First-principles data

1T-hafnium disulfide, +3.6% uniaxial deformation along [1-100] | HSE06+D3(BJ) | calculated band gap 1.8 eV; vs experimental value: unstrained HfS2 (P-3m1): band gap 1.9 eV
CaIn4Bi2 (C2/m) | PET-OMAD-S (machine-learned potential) | formation energy -0.2 eV per atom
monoclinic Cd<sub>4</sub>Hg<sub>2</sub>S<sub>3</sub>Te<sub>2</sub>Se (Cm) | SCAN (remark: doubtful: it includes the strain energy of another functional's geometry) | formation energy -0.4 eV per atom
Hf2ZrSnSe8 (P3m1) | r2SCAN+D3(BJ)-ATM | formation energy -1.3 eV per atom